Calculated properties

| Crystal | Symmetry | Functional | Result |
|---|---|---|---|
| Sr2Pd3Au4 | Fmmm | r2SCAN meta-GGA | Pd 4d electron count per atom (filled states) 9.5; normalized first moment of the occupied Pd 4d projected density of states about EF -2.38 eV; Au 5d electron count per atom (filled states) 9.8; normalized first moment of the occupied Au 5d projected density of states about EF -4.15 eV |
| Cs2CuI6Pu | C2/m | r²SCAN+rVV10 | cell volume per atom 42.0 Å³/atom |
| PtS4V | P1 | r²SCAN+rVV10 | cohesive energy Ec including the spin-orbit interaction 4.46 eV atom⁻¹ |
| Au4CaZn | Cmcm | r2SCAN meta-GGA | density of states at the Fermi level 0.35 per eV per atom |
| antiperovskite AsCr3N | - | r2SCAN meta-GGA | ρλ along the worst axis 13.8 ×10⁻¹⁶ Ω m²; transport spin polarization Pt 3 % |
| Hf5Mn4Rh | P4/mmm | r2SCAN meta-GGA | Hf 5d electron count per atom (filled states) 3.1; normalized first moment of the occupied Hf 5d projected density of states about EF -2.26 eV; Mn 3d electron count per atom (filled states) 5.9; normalized first moment of the occupied Mn 3d projected density of states about EF -1.78 eV; Rh 4d electron count per atom (filled states) 8.3; normalized first moment of the occupied Rh 4d projected density of states about EF -3.33 eV |
| GaNaTe2 | I4/mcm | HSE06 hybrid DFT | theoretical smallest direct band-gap energy Eg,dir 1.03 eV; theoretical Eg (with SOC) 0.76 eV; theoretical direct band gap with SOC 1.04 eV |
| CdBiSb | P1 | r²SCAN+rVV10 | Sb 5s electron count per atom (filled states) 1.8; normalized first moment of the occupied Sb 5s projected density of states about EF -9.23 eV; Sb 5p electron count per atom (filled states) 3.5; normalized first moment of the occupied Sb 5p projected density of states about EF -2.89 eV |